Computed values

compound  case  functional  remark  result
Co(0001) (clean surface)  ordered monolayer of the alcohol C12H26O (R-OH → RO* + ½ H2, R = dodecyl)  r2SCAN+rVV10 on rev-vdW-DF2 geometries  this kind of calculation missed its lab check  packing density with the lowest energy per molecule (out of 3.81, 4.76 and 5.44) 4.76 molecules/nm²
reaction Ru(hfac)2(CO)2(g) + 6 N2O(g) → Ru(s) + 5 CF2O(g) + 7 CO(g) + 6 N2(g) + 2 HF(g)  hfac: hexafluoroacetylacetonate  r2SCAN+rVV10//rev-vdW-DF2  this method missed its lab check, putting depositions too far uphill  electronic reaction energy -5.91 eV; reaction free energy with each gas at 1 bar (200 °C) -17.12 eV; reaction free energy with each gas at 1 bar (300 °C) -19.24 eV; reaction free energy with each gas at 1 bar (400 °C) -21.35 eV
α-AlF3(01-12) at the hexacoordinated surface site  reaction Al* + 3 F* + 3 CH3COOH(g) → Al vacancy + Al(CH3COO)3(g) + 3 HF(g) at a top Al atom (originally bonded to 6 F), cell area 1.92 nm²  RPBE//r2SCAN+rVV10  r2SCAN+rVV10 missed its lab check on which materials etch  overall reaction energy per atom removed 3.49 eV
amorphous Ga-Zn oxide (Ga:Zn = 1:2)  O atom (bonded to 2 Ga and 1 Zn at 1.84 to 1.95 Å) (the higher in coupling of 2 such), defect-free, quenched sample 4  HSE06 on r2SCAN geometries  such values missed their lab check; a learned potential made the glass  quadrupole coupling C_Q of ¹⁷O 6.50 MHz